DFT results

H interstitial near the HfO2–Si(001) interface, 0.3 Å into the Si from interface 1, the upper (001) face of Si against HfO2, bonded to 1 O at charge +1, bonded to 2 Hf at charge -1 by r2SCAN (remark: one site in one model; shallow levels aren't counted; its depth differs with its charge) -> charge state stable for all Fermi levels in the Si band gap 1 e
Si dangling bond (backed by three O) with added Cl near the interface of nitrided SiO2 on Si(001), 5.9 Å into the amorphous SiO2 from interface 1 by r2SCAN (remark: one site in one model; shallow levels aren't counted; a lower structure may be missing) -> charge state stable for all Fermi levels in the Si band gap 0.00 e